Computed values

1. aqueous [Sn(C3H2O4)(OH)3(H2O)]⁻, distorted octahedral, singlet, ligand bound by 2 carboxyl O; ligand, in any protonation state: malonate: B3LYP-D4/C-PCM with no outer waters shortest Sn–ligand bond distance among the carboxyl O donors 2.109 Å, longest Sn–O(carboxyl) bond length 2.121 Å, minimum Sn–OH bond distance 2.020 Å, maximum Sn–OH bond distance 2.029 Å, distance between tin and the coordinated water oxygen 2.314 Å
2. [Sn(C10H12N2O8)]²⁻ in aqueous solution, roughly trigonal prismatic, singlet, ligand bound by 2 amine N and 4 carboxyl O; ligand, in any protonation state: ethylenediaminetetraacetate: B3LYP-D4/C-PCM with no outer waters shortest Sn–ligand bond distance among the carboxyl O donors 2.434 Å, longest Sn–O(carboxyl) bond length 2.626 Å, Sn–N_amine bond distance 2.492 Å